Computed values

When Rb₂PaI₆ (Fm3̄m) is calculated with r²SCAN+rVV10 shifted to the HSE06 gap, the direct absorption onset at α = 10 μm⁻¹ is 5.17 eV, the α at 589 nm (direct transitions only) is 0.00 per μm and the theoretical maximum power conversion efficiency of a 0.5 μm thick solar cell from direct absorption is 0.1 %.
We ran r²SCAN+U shifted to the HSE06 gap on Rb₂CdMnF₆ (Fm3̄m) and found that its direct absorption onset at α = 10 μm⁻¹ is 5.62 eV, its α at 589 nm (direct transitions only) is 0.00 per μm and its theoretical maximum power conversion efficiency of a 0.5 μm thick solar cell from direct absorption is 0.0 %.
We ran r²SCAN+U shifted to the HSE06 gap on LaMn3Cr4O12 (Im-3) and found that its direct absorption onset at α = 10 μm⁻¹ is 3.57 eV, its α at 589 nm (direct transitions only) is 0.00 per μm and its theoretical maximum power conversion efficiency of a 0.5 μm thick solar cell from direct absorption is 2.2 %.
We ran r²SCAN+U+rVV10 shifted to the HSE06 gap on Na4FeCl6F (F-43m) and found that its direct absorption onset at α = 10 μm⁻¹ is 3.72 eV, its α at 589 nm (direct transitions only) is 0.00 per μm and its theoretical maximum power conversion efficiency of a 0.5 μm thick solar cell from direct absorption is 2.3 %.
When Rb₂CrF₆ (Fm3̄m) is calculated with r²SCAN+U shifted to the HSE06 gap, the direct absorption onset at α = 10 μm⁻¹ is 5.42 eV, the α at 589 nm (direct transitions only) is 0.00 per μm and the theoretical maximum power conversion efficiency of a 0.5 μm thick solar cell from direct absorption is 0.5 %.
When Fr2LiPmI6 (Fm-3m) is calculated with r²SCAN+rVV10 shifted to the HSE06 gap, the direct absorption onset at α = 10 μm⁻¹ is 4.26 eV, the α at 589 nm (direct transitions only) is 0.00 per μm and the theoretical maximum power conversion efficiency of a 0.5 μm thick solar cell from direct absorption is 0.0 %.
We ran r²SCAN+rVV10 shifted to the HSE06 gap on Li₂CeSnCl₈ (P1̄) and found that its direct absorption onset at α = 10 μm⁻¹ is 1.65 eV and its theoretical maximum power conversion efficiency of a 0.5 μm thick solar cell from direct absorption is 17.1 %.
When Suzuki-type Na₆MgBr₈ is calculated with r²SCAN+rVV10 shifted to the HSE06 gap, the direct absorption onset at α = 10 μm⁻¹ is 6.30 eV, the α at 589 nm (direct transitions only) is 0.00 per μm and the theoretical maximum power conversion efficiency of a 0.5 μm thick solar cell from direct absorption is 0.0 %.